{"formula": "tetragonal Co2Y3B2N3", "sg": "I4/mmm, tetragonal", "xc": "r2SCAN", "partial DOS of Y 4d states at E_F per eV and Y atom": 0.12, "partial DOS of Co 3d states at E_F per eV and Co atom": 0.66, "partial DOS of B 2p states at E_F per eV and B atom": 0.059, "partial DOS of N 2p states at E_F per eV and N atom": 0.030}
{"formula": "NH4C2HO4", "sg": "P21/c", "xc": "r²SCAN+rVV10", "electron band mass [m_0]": 2.60}
{"formula": "orthorhombic PtCoLa2", "sg": "Amm2, orthorhombic", "xc": "r2SCAN", "largest sphere-integrated spin magnetic moment [μB]": 1.38}
{"formula": "rhombohedral AlSc3Na4S8", "sg": "R-3m, rhombohedral", "xc": "r²SCAN shifted to the HSE06 gap", "refractive index extrapolated to infinite wavelength": 2.33, "high-frequency relative permittivity": 5.44, "optical constant n at 589 nm": 2.48, "optical birefringence (λ → ∞)": 0.167, "optical anisotropy Δn (589 nm)": 0.235, "absorption threshold for vertical transitions at α = 1 μm⁻¹ [eV]": 2.87}